First-principles data

clean cubic TaN(100) in a distorted geometry, N atom (in C6H18N3Sn; bonded to 2 C and Sn) of reacted Sn(NMe2)4 (split into C6H18N3Sn (on Ta) and C2H6N (on Ta)), coverage 0.65 per nm²
functional: r2SCAN ΔSCF on r2SCAN+rVV10 geometries
remark: not checked against measurements; the thin slab distorts; the surface is metastable, as it has a lower form; the slab is probably too thin, so it may be 0.4 eV off; other products may be lower
ΔE_B(N 1s), initial-state part (vs. N bound to 2 C and Sn in gas-phase Sn(NMe2)4, adsorbate-free surface WF added): 0.26 eV

amorphous multicomponent oxide with In, Ga and Zn cations in a mole ratio of 1:4:1, O vacancy holding one H (charge 0; as H on metal; the missing O was bonded to 1 In, 1 Ga and 1 Zn; nearest metals In at 1.9 Å, Ga at 1.9 Å, Zn at 2.3 Å, Ga at 3.5 Å and Ga at 3.7 Å)
functional: HSE06
remark: not checked against measurements; a learned potential made the glass; it may ionize in a larger cell
energy of charge state q minus the mean energy of states q−1 and q+1 (q is never stable when positive): 1.26 eV

amorphous Ga-Zn-O with Ga:Zn = 1:1, Ga atom (bonded to 5 O; 3.98 Å from the defect) at an O vacancy holding two H (charge +2; as one H on metal and a hydroxyl; the missing O was bonded to 2 Ga and 1 Zn; nearest metals Ga at 1.7 Å, Ga at 1.9 Å, Zn at 2.3 Å, Zn at 2.7 Å and Ga at 3.4 Å)
functional: r2SCAN
remark: not checked against measurements; a learned potential made the glass; without the cell's charged background, about 0.2 eV higher per unit of positive charge; with the core hole its sign may differ
Ga 1s XPS binding energy shift (initial-state approximation) referenced to the mean of all Ga sites in the defect-free film: 0.10 eV
initial-state gallium 1s core-electron binding energy minus that of the same atom without the defect: 0.19 eV

NiSi (Pnma), Al-N pair (Al on Si's site and N off-centre on a vacant Ni site), MnP type structure, 96-site supercell
functional: r2SCAN
remark: not checked against measurements; may include binding to the vacancy beside N; the interaction reaches far, so further shells and periodic images may matter; only an order of magnitude, with no vibrational entropy
log₁₀ K_eq for the pairing reaction X + Y ⇌ XY at 100 °C (dilute limit, concentrations normalized per host atom): 5.9
log₁₀ K_eq for the pairing reaction X + Y ⇌ XY at 400 °C (dilute limit, concentrations normalized per host atom): 3.6

cristobalite-like GeSe₂ (I4̄2d), barium substitutional on germanium (Ba_Ge), in the growth that favours it most, with chemical potentials relative to the elements of -5.19 eV for Ba and -0.9 eV for Ge
functional: r2SCAN+rVV10 with HSE06 band edges
remark: not converged with the cell's size; an unsure finite-size correction; not checked against measurements
E_f(q = +4, E_F = E_VBM): 2.06 eV
E_f(q = +3, E_F = E_VBM): 1.93 eV

Os (P6₃/mmc), Ca impurity
functional: RPBE on r2SCAN geometries
remark: the same calculation in r2SCAN missed its lab check on differences between solutes
Q_vac (equilibrium, from the most stable site): 5.08 eV

monoclinic Ga₂O₃, calcium–tin defect pair (Ca_Ga–Sn_Ga), in its lowest form at each charge
functional: HSEsol
remark: not checked against measurements
relaxation volume in charge state +1 with the Fermi level at the valence band maximum: 15.7 Å3
relaxation volume for q = +1, E_F at the CBM: 22.8 Å3

OH-terminated α-cristobalite SiO₂(101) with 4.9 single Si-OH groups per nm², band of the skeletal bend at C bonded to three C and Hf (mixed with the skeletal bend at CH bonded to two C and Hf; 2 modes per cell) at the reacting site after the step O-H* + Hf(MeCp)2Me(OMe) → O-Hf(MeCp)2Me* + MeOH, 1.6 nm² cell
functional: rev-vdW-DF2
remark: such values missed their lab check in r2SCAN+rVV10; the product may have lower forms
ω_harm (intensity-weighted mean): 609 1/cm